Q: What does r²SCAN give for the phosphorus–hydrogen complex (P_Si–H_i) in zircon-type ZrSiO4 (defect charge 0, Cs point symmetry)?
A: The phosphorus–hydrogen bond distance in the defect center is 1.388 angstrom and the total spin magnetic moment is 0 μB.